DFT results

| Compound | Space group | System | Functional | Mean outward shift of the defect site's first shell of neighbours [Å] | Largest shift of a host atom [Å] |
|---|---|---|---|---|---|
| PbTi3O8 | Cmmm | neutral O vacancy (next to 1 Pb and 2 Ti), 24-atom cell | PBEsol | -0.044 | 0.868 |
| Nb2W | P-3m1, no. 164 | neutral W antisite on the Nb site, under +1% of biaxial strain in the (0001) plane ({111} on the underlying cubic axes), 27-atom cell | PBE | -0.021 | 0.029 |
| GaRhLi2 | I-4m2, no. 119 | neutral vacancy on the Li sublattice (next to 4 Ga, 4 Li and 6 Rh), under -3% of biaxial strain in the (001) plane, 32-atom cell | PBEsol | -0.050 | 0.172 |
| BiSb3Te6 | Cm, no. 8 | neutral vacancy on the Sb sublattice (site 2 of 3), 30-atom cell | r2SCAN+D3(BJ) | -0.007 | 0.122 |
| Ge11Si | P1 | neutral Ge vacancy (site 5 of 11), 24-atom cell | PBE | -0.115 | 0.425 |
| Ga3InAl2N3P3 | P31m, no. 157 | neutral vacancy on the P sublattice (next to 1 Al and 3 Ga), 36-atom cell | r2SCAN | -0.090 | 0.393 |
| nickel cobalt sulphide | I41/amd, no. 141 | neutral S antisite on the Ni site, 28-atom cell | PBEsol | 0.189 | 0.226 |
| Ta2ZrCaO8 | C2, no. 5 | neutral vacancy on the Ta sublattice (site 2 of 2), 24-atom cell | PBEsol | 0.192 | 0.340 |
| CoVSi | F-43m, no. 216 | neutral Si antisite on the vanadium site, 24-atom cell | PBE | 0.006 | 0.006 |
| Ge8S2Se3Te3 | Pm, no. 6 | neutral vacancy on the Se sublattice (site 2 of 3), 32-atom cell | rVV10 | -0.388 | 0.491 |
| indium pyrosilicate | C2/m, no. 12 | neutral vacancy on the O sublattice (site 2 of 3), 33-atom cell | PBE | -0.335 | 0.336 |
| rock-salt yttrium monobismuthide | - | neutral vacancy on the Y sublattice, 32-atom cell | PBE | -0.058 | 0.058 |